First-principles data

1. bare monoclinic HfO2(-111), surface O atom (bonded to H and 2 Hf; 0.1 Å above the adsorbate-free surface's top heavy atom) beside reacted HCOOH (split into CHO2 (on Hf) and H (on O)), coverage 0.76 per nm²: r²SCAN+rVV10 (remark: other products may be lower) bond length d(O-H) 0.97 angstrom, min. O-Hf bond distance 2.15 angstrom, maximum O–Hf bond length 2.20 angstrom
2. bare amorphous Al2O3, O atom (in OH; bonded to H, and to Al of the surface; accepting an H bond from O) of reacted H2O (split into OH (on Al) and H (on O)), coverage 0.90 per nm²: r²SCAN+rVV10 (remark: one small patch, and a learned potential made the glass; other products may be lower) bond length d(O-H) 0.96 angstrom, oxygen–aluminum bond distance to the surface 1.73 angstrom, hydrogen-bond distance to the H of the donor O–H group 1.62 angstrom, perpendicular height above the outermost heavy atom of the adsorbate-free substrate 0.8 angstrom
3. OH-terminated α-cristobalite SiO$_2$(101) bearing 4.9 single Si–OH groups per square nanometer, O atom (in C2H8NOSi; bonded to H and Si; accepting an H bond from O, donating an H bond to O) of the adsorbed product of the step O-SiH(NMe2)2* + H2O → O-SiH(NMe2)(OH)* + HNMe2 (earlier: SiH(NMe2)3 binds at O-H and loses NMe2 as HNMe2), areal coverage of 0.61 per square nanometer: r²SCAN+rVV10 (remark: the product may have lower forms) bond length d(O-H) 0.97 angstrom, bond length d(O-Si) 1.65 angstrom, hydrogen-bond distance to the H of the donor O–H group 1.78 angstrom, donated H-bond length (H···O) 2.09 angstrom, perpendicular height above the outermost heavy atom of the adsorbate-free substrate 1.2 angstrom
4. Si(100)-(2×1):H with H–Si–Si–H dimers, O atom (in C2HF3O2; bonded to H and C) of reacted CF3COOH (inserted into a surface Si-Si bond), areal coverage of 0.85 per square nanometer: r²SCAN+rVV10 (remark: other products may be lower) bond length d(O-H) 0.97 angstrom, bond length d(O-C) 1.41 angstrom, perpendicular height above the outermost heavy atom of the adsorbate-free substrate 1.7 angstrom
5. a-InGaZnO$_4$ (6.9 OH/nm²), O atom (bonded to H and C, and to Ga of the surface; donating an H bond to O) of intact adsorbed EtOH, areal coverage of 0.86 per square nanometer: r²SCAN+rVV10 (remark: one small patch, and a learned potential made the glass; the surface is metastable, as it has a lower form) bond length d(O-H) 1.00 angstrom, bond length d(O-C) 1.44 angstrom, oxygen–gallium bond distance to the surface 2.19 angstrom, donated H-bond length (H···O) 1.64 angstrom, perpendicular height above the outermost heavy atom of the adsorbate-free substrate -1.1 angstrom
6. clean Cu(111), O atom (bonded to H and O, and to Cu of the surface) of intact adsorbed H2O2, areal coverage of 1.14 per square nanometer: r²SCAN+rVV10 (remark: at best metastable, as a reacted form is lower) bond length d(O-H) 0.97 angstrom, d_O-O 1.46 angstrom, oxygen–copper bond distance to the surface 2.17 angstrom, perpendicular height above the outermost heavy atom of the adsorbate-free substrate 2.2 angstrom
7. hydroxylated wurtzite ZnO(0001) surface with 5.6 OH per nm² in bridge sites, surface O atom (bonded to H and 2 Zn; accepting an H bond from O; 0.3 Å above the adsorbate-free surface's top heavy atom) beside reacted acetylacetone (enol) (split into C5H7O2 (on Zn) and H (on O)), areal coverage of 0.92 per square nanometer: r²SCAN+rVV10 (remark: the slab has an unscreened polarization field; other products may be lower) bond length d(O-H) 0.96 angstrom, min. O-Zn bond distance 2.04 angstrom, maximum O–Zn bond length 2.21 angstrom, hydrogen-bond distance to the H of the donor O–H group 1.67 angstrom
8. Ru(0001) surface with a 1/4 ML p(2×2) oxygen adlayer in hcp hollow sites, O atom (bonded to H and C; donating an H bond to O) of intact adsorbed tBuCOOH, areal coverage of 0.99 per square nanometer: r²SCAN+rVV10 bond length d(O-H) 1.00 angstrom, bond length d(O-C) 1.31 angstrom, donated H-bond length (H···O) 1.62 angstrom, perpendicular height above the outermost heavy atom of the adsorbate-free substrate 2.2 angstrom
9. hydroxylated (001) face of monoclinic-phase ZrO$_2$ bearing 7.5 bridging OH groups per square nanometer, surface O atom (bonded to H and 2 Zr, and to Hf of the adsorbate; 0.1 Å above the adsorbate-free surface's top heavy atom) beside the adsorbed product of the step O-H* + HfCl4 → O-HfCl3* + HCl, areal coverage of 0.93 per square nanometer: r²SCAN+rVV10 (remark: the product may have lower forms) bond length d(O-H) 0.96 angstrom, min. O-Zr bond distance 2.24 angstrom, maximum O–Zr bond length 2.38 angstrom, distance from surface O to the bonded Hf atom of the adsorbate 2.14 angstrom